Simulation summary

Crystal  Symmetry  System  Functional  Remark  Result
TaNbPt10  C2/m  -  HSE06  -  average DOS within approximately ±0.4 eV of the Fermi level 0.566 states/eV per atom
trigonal CuAcTeO₆  P312, No. 149  [112̄0], [0001] shear strain component = +2.4%  PBEsol  -  net magnetic moment μ 0.22 Bohr magnetons per atom
Sr2Mg3O5  Immm  +1.6% uniaxial strain along [001]  rigid-ion Morse (force field)  without LO-TO splitting  ω_max(Γ) 618 cm-1
tetragonal SnGaNaO₄  I4̄, No. 82  -  revTPSS  -  computed direct gap E_g,dir 2.597 eV